DFT results

* (1 0 0)-oriented iridium monoboride surface (P4/nmm), film 4.3 angstroms in thickness: HISS calculated band gap 0.0 eV
* plattnerite (lead dioxide), (0 0 1)-oriented surface, film 8.5 angstroms in thickness: SCAN ionization potential 6.8 eV
* Ti4TaAl5 (P2/m): optB88-vdW density of states within about 0.2 eV of the Fermi level 0.789 states/eV per atom
* MgYAu2 (P63/mmc), In substituting for Mg, 1 in 8: r2SCAN meta-GGA lattice constant a 4.648 Å, lattice constant c 9.029 Å, mean distance from the doped site to its 6 nearest neighbours 2.853 Å, change in volume per atom 0.386 %
* Cu3AsS4 (Pmn21), Ir substituting for As, 1 in 4: DFT-LDA (remark: doubtful: it includes the strain energy of another functional's geometry) substitution energy 0.4 eV
* (1 1 0)-oriented Mn2CoZn surface (F-43m), film 6.0 angstroms in thickness: PBEsol+DMFT largest lasting moment of a d shell in the paramagnet 3.557 μB, largest instantaneous moment of a d shell 3.682 μB
* orthorhombic copper germanate: optB86b-vdW (remark: not the ground state) largest spin moment on one atom 0.621 μB
* ZrNb3V8 (P3m1), Fe substituting for vanadium (site 2 of 4), site fraction 1/24: TASK density of states within about 0.4 eV of the Fermi level 1.004 states/eV per atom
* (1 1 0)-oriented Co4Ga3Ge surface (P4/mmm), film 10.0 angstroms in thickness: DFT (PBEsol) surface energy 1.4 J/m2
* (1 0 0)-oriented sodium iodate surface (Pnma), film 12.8 angstroms in thickness: HSE06 hybrid DFT calculated band gap 5.0 eV
* (1 1 0)-oriented L21 HfNi2Ga surface, film 4.2 angstroms in thickness: DFT (PBEsol) work function 4.0 eV
* TaCu2Zn3 (P4/mmm), neutral vacant Zn site (14-fold site), 24-site supercell: DFT-LDA density of states within about 0.4 eV of the Fermi level 0.391 states/eV per atom
* PrZnSbO (P4/nmm), neutral vacant O site, 32-atom supercell, referenced to the pure elements: SevenNet-l3i5+D3(BJ) (machine-learned potential) formation energy 5.0 eV
* Sc3In2GaN6 (Pm), Cd substituting for Sc (site 3 of 3), site fraction 1/12: MACE-MPA-0 (machine-learned potential) substitution energy 5.1 eV
* GeGa4Se7 (Pc), neutral Se vacancy (site 6 of 7), 48-atom cell: HISS calculated widest gap near the Fermi level 2.202 eV, calculated gap between filled and empty levels 2.202 eV
* Ag2HgSnS2Te2 (C2), Se substituting for S, site fraction 1/8: r2SCAN meta-GGA lattice constant a 13.79 Å, lattice constant b 6.109 Å, lattice constant c 6.110 Å, mean distance from the doped site to its 4 nearest neighbours 2.650 Å, change in volume per atom 0.839 %
* monoclinic strontium metaniobate, S substituting for O (site 5 of 6), site fraction 1/24: MACE-MPA-0+D3(BJ) (machine-learned potential) substitution energy 3.7 eV
* (1 0 0)-oriented MgPtGa3 surface (I4mm), film 5.7 angstroms in thickness: DFT (PBEsol) work function 4.1 eV
* La2Pd3AgGe4 (C222), Si substituting for Ge (site 1 of 3), site fraction 1/12: DFT (PBEsol) density of states within about 0.4 eV of the Fermi level 0.483 states/eV per atom
* (1 1 0)-oriented NbNiSn surface (F-43m), film 10.5 angstroms in thickness: HSE06 hybrid DFT density of states within about 0.2 eV of the Fermi level 0.294 states/eV per atom
* (11-20)-oriented chromium dinitride surface (P-6m2), film 6.7 angstroms in thickness: MACE-MPA-0+D3(BJ) (machine-learned potential) surface energy 2.7 J/m2
* TaAu (P4/mmm), (101) surface, 11.8 Å film: DFT-LDA work function 5.0 eV
* Ag6TeO6 (R-3): HSE03 calculated smallest direct gap 1.636 eV
* Sr2H3B5O11 (C2), neutral vacant H site (1-fold site), 42-atom supercell, referenced to the pure elements: r2SCAN meta-GGA formation energy 2.9 eV
* Zr3AlC (Cmcm), Hf substituting for Zr (15-fold site), site fraction 1/18: HSE06 hybrid DFT substitution energy 0.0 eV
* KNa2Au3C6 (C2/m): r2SCAN meta-GGA electron effective mass 0.33 m_e
* (0 1 0)-oriented Y6GaTe5 surface (C2/m), film 12.8 angstroms in thickness: r2SCAN meta-GGA mean distance to the nearest neighbour 2.928 Å, distance between the film's outermost nuclei 11.20 Å, shortest distance between two atoms 2.748 Å
* Cd7HgS6Te2 (P3m1): r2SCAN meta-GGA lattice constant a 4.283 Å, lattice constant c 27.94 Å
* (0 1 0)-oriented ordered CdSe0.5Te0.5 surface (Cm), film 8.9 angstroms in thickness: HSE06 hybrid DFT ionization potential 6.0 eV
* HfZr2Fe (Cmc21): SevenNet-0 (machine-learned potential) transverse speed of sound in a polycrystal 1.268 km/s, elastic Debye temperature 158.2 K
* delta3-molybdenum mononitride, Pd substituting for Mo (site 1 of 2), site fraction 1/16: HSE06 hybrid DFT density of states within about 0.4 eV of the Fermi level 0.245 states/eV per atom
* (1 1 0)-oriented ordered Hf0.5Ti0.5Se2 surface (Imma), film 5.2 angstroms in thickness: vdW-DF-cx calculated band gap 0.8 eV